Simulation summary

Compound & Space group & Case & Theory & Result & lab value \\
\hline
alpha-PbO2 & Pbcn & - & r²SCAN+rVV10 & elastic shear modulus 46 GPa; Young's modulus E 123 GPa & - \\
FeGe16Si6O44(PO4) & #1 & - & HSE06 & theoretical Eg 4.90 eV & - \\
AgCd2InSe4 & #121 & - & r²SCAN & formation energy per atom -0.65 eV per atom & - \\
InAsO4 (indium arsenate) & #62 & - & r²SCAN+rVV10 & splitting between the lowest and next conduction bands at the conduction band minimum 2.53 eV; minimum splitting between the top two valence bands near the VBM 0.00 eV; mh* along the lightest direction 2.09 m_e; largest principal effective mass of holes 4.50 m_e; splitting between the spin-up and spin-down valence band maxima 0.00 eV; energy separation between the highest and second-highest valence bands at the VBM k-point 0.08 eV & - \\
InTiTaO6(11-22) slab & #149 & - & r²SCAN & E_surf 1.07 J m-2 & - \\
MoGeSi & #129 & - & r²SCAN & formation energy per atom -0.32 eV per atom & - \\
NaZr2N3 & P63/mmc & - & r²SCAN & theoretical minimum vertical gap between the valence and conduction bands 2.65 eV & - \\
Ba5SrMg2Si4O16 & #3 & - & r²SCAN & net spin moment 0.00 μB per atom & - \\
AgMgPS4 & Pna21 & - & r²SCAN & elastic shear modulus 16 GPa; Young's modulus E 43 GPa & - \\
NaHf2TaAl10Si & P4/nmm & - & r²SCAN & atomic volume 17.1 Å3/atom & - \\
Sr3Au2Zn3 & #63 & - & r²SCAN+rVV10 & atomic volume 26.1 Å3/atom & - \\
SrCaHf2O6 & #31 & - & evGW0 from r²SCAN & minimum direct band gap (evGW0) 7.10 eV & - \\
Os2Ga5Si(001) slab & #69 & - & r²SCAN & E_surf 0.68 J m-2 & - \\
Mg3Mo4N8 & #194 & neutral vacant nitrogen site (Va_N) & r²SCAN & net moment change per monovacancy (ΔM_vac) 0.00 Bohr magnetons & - \\
Ti3AlH & #221 & - & r²SCAN & net spin moment 0.00 μB per atom & - \\
Rb2Na3Lu5O10 & #166 & - & r²SCAN & effective static dielectric constant seen by a point charge 13.4 & - \\
Pt2CuSi(101) slab & #62 & - & r²SCAN & E_surf 1.36 J m-2 & - \\
La16Ir15SbO48 & P-1 & - & r²SCANh & atomic volume 12.8 Å3/atom & - \\
monoclinic yttria & #12 & - & r²SCAN & formation energy per atom -3.84 eV per atom & Y2O3 (Ia-3): formation enthalpy -1905.3 kJ/mol, or -3.9494 eV/atom (298 K) \\
CsCl-type ScAl & - & - & r²SCAN & spin polarization of the current (negative for minority spin) 0.00 %; smallest principal plasma frequency 3.67 eV; maximum directional plasma frequency ωp,max 3.67 eV; electron mean free path–resistivity product λρ_0 19.6 10⁻¹⁶ Ω m²; ρ × λ (best axis) 19.6 10⁻¹⁶ Ω m²; worst-axis ρλ product 19.6 10⁻¹⁶ Ω m² & - \\
CsSc3Zr4N8 & #166 & - & r²SCAN+rVV10 & formation energy per atom -1.92 eV per atom & - \\
Ta4NbC5 & #194 & - & r²SCAN & elastic shear modulus 207 GPa; Young's modulus E 514 GPa & - \\
Sc2SbSe & P63/mmc & - & r²SCAN & net spin moment 0.00 μB per atom & - \\
Lu2Zr5O13 & #119 & - & an optimally tuned hybrid (PBE-based) & optimally tuned short-range exact-exchange fraction 28.1 %; spread Ω of the Wannier function used in the optimal tuning 1.16 Å² & - \\